Within RPBE//r2SCAN+rVV10, the reaction Zn* + SiF4(g) → [1 Si in Zn's place, with 2 F adsorbed]* + ZnF2(g) at a top Zn atom (originally bonded to 3 O) on clean wurtzite ZnO(10-10) surface (1.34 nm^2 surface supercell) (remark: not checked against measurements) is found to have a reaction energy ΔE of the surface conversion of 0.40 eV. Within r2SCAN, an In atom (bonded to 5 O; 2.69 Å from the defect) at interstitial H (charge -1; as H on metal; nearest metals In at 1.9 Å, In at 2.0 Å, In at 2.7 Å, Zn at 2.9 Å and In at 3.2 Å) in amorphous mixed oxide of indium, gallium and zinc in the atomic proportions 3:1:1 (remark: such values missed their lab check, which had only other elements; a learned potential made the glass; usually not the lowest form at this charge; includes a lasting rearrangement of the glass) is found to have a ¹¹⁵In nuclear quadrupole coupling constant (C_Q) of 216 MHz and an EFG tensor asymmetry of 0.71. Within r2SCAN, amorphous SiBCN with 8% H and one added Mg atom (0 charge state, average over supercells) (remark: the glass is a bond-switching model; the guest binds to a flaw of the glass in some cells) is found to have a Bader atomic charge of Mg at the migration starting point of 1.72 e, an initial-state total magnetic moment for migration of 0 μB, a Mg nearest-neighbor distance before migration of 2.05 Å and an E_strain(IS) of the amorphous host, migration of 2.34 eV. A Ru_Hf center in ferroelectric orthorhombic HfO2 was studied in DD-RSH-CAM (remark: the carriers may be the host's own; a charge may not be stable; a further charge may be stable), where its most positive thermodynamically stable charge state equals 4 e.